At the PBEsol level, Co3Cu [Pm-3m] shows a D(E) averaged from about 0.2 eV below to about 0.2 eV above EF of 1.134 states/eV per atom, a mean Fermi velocity ⟨vF⟩ of 2.843 10⁵ m/s, a spin polarization near the Fermi level of -74.08 % and a highest spin magnetic moment among all atomic sites of 1.730 μB. At the PBE level, the (0 1 0) Ga3Pd7 surface [C2/m] (6.2 Å film) shows a D(E) averaged from about 0.2 eV below to about 0.2 eV above EF of 0.391 states/eV per atom.